First-principles data

Within LAK, the (001) monoclinic HfO2 surface (P21/c, #14) (7.8 Å thin film) (remark: doubtful: it includes the strain energy of another functional's geometry) is found to have a surface formation energy of 1.52 J/m^2.
Within HSE, rhombohedral Cd1 P1 Se3 (R-3, #148) is found to have a calculated energy band gap of 2.12 eV. Experimentally, Cd1 P1 Se3 (R-3) has a band gap of 2.28 eV (rhombohedral).
Within PBE+D3(BJ), a free-standing 2D crystal of trigonal Ga2 Se1 Te1 (P-3m1, #164) (1 ML) is found to have a cleavage energy of 0.32 J/m^2.
tetragonal Ti2TaWN2 (titanium tantalum tungsten nitride) (P4mm, #99) was studied in PET-MAD-S 1.6 (machine-learned potential), where its compression modulus equals 191 GPa.